Calculated properties

[HSE06@PBE] orthorhombic LS2 (space group Ccc2, orthorhombic): calculated bandgap energy = 6.97 eV
[MACE-MPA-0 (machine-learned potential)] cubic RuTiBa2O6 (space group Fm-3m, cubic): atomic volume = 13.2 Å^3/atom
[PBEsol] greenockite (cadmium monosulfide), uniaxial strain ε = +2% along [11-20]: lowest zone-centre optic mode frequency (negative when imaginary) = 41.71 cm-1
[LDA] Ba2ScSbS6 (space group Fm-3m): atomic volume = 23.7 Å^3/atom
[PBE] EuBaHfTiO6 (space group F-43m), -3% biaxial strain in the (001) plane: net spin moment = 0.70 Bohr magnetons per atom
[PET-OMat-S (machine-learned potential)] WGeSi (space group Cm), -1% biaxial strain in the (001) plane: atomic volume = 14.3 Å^3/atom
[PET-OMAD-S+D3(BJ) (machine-learned potential)] trigonal ordered Ti0.5Hf0.5S2 (space group P3m1, trigonal) (remark: without LO-TO splitting): maximum zone-center phonon frequency (no LO-TO splitting) = 359 cm-1
[rev-vdW-DF2] tetragonal ordered Cd0.25Zn0.75S (space group P4mm, tetragonal): E_form = -0.28 eV atom⁻¹
[GW (G0W0@PBE)] hexagonal lanthanum oxysulphide (space group P-3m1, trigonal): calculated bandgap energy = 4.48 eV
[PBE] monoclinic ordered Mg0.5Zn0.5WO4 (space group P2, monoclinic): aggregate shear-wave velocity V_S = 2.740 km/s, Debye temperature from elastic wave velocities = 406.5 K
[LAK] WC-type molybdenum monocarbide, constrained to the MoN lattice: electronic DOS in a window of about ±0.2 eV centered on the Fermi energy = 0.173 states/eV per atom, mean Fermi speed = 6.062 10⁵ m/s
[PBE] SrZrGaSb (space group Amm2), -1% uniaxial strain along [100]: length of lattice vector a = 4.000 Å, lattice parameter b = 4.220 Å, cell parameter along the c axis = 13.09 Å, crystal density = 5.566 g/cm^3, mean distance to the closest neighbouring atom = 2.914 Å, d_min(Zr–first shell) = 2.908 Å